Hf4S7Se in P3m1, -1.5% biaxial strain in the (0001) plane
functional: PBE+D3(BJ)
a-axis lattice constant: 7.129 Å
unit-cell parameter c: 5.858 Å
calculated density: 6.551 g/cc
avg. NN distance rNN: 2.536 Å
min. S–1NN distance: 2.523 Å
first-shell S bond distance (max.): 2.538 Å

ScInAl2Se6 in R3
functional: PBEsol
second-order elastic constant C13: 49.54 GPa
second-order elastic constant C33: 116.1 GPa
second-order elastic constant C44: 30.09 GPa
Poisson's ratio (Voigt–Reuss–Hill average): 0.317
longitudinal sound speed in the polycrystalline material: 4.718 km/s
polycrystalline transverse sound velocity: 2.440 km/s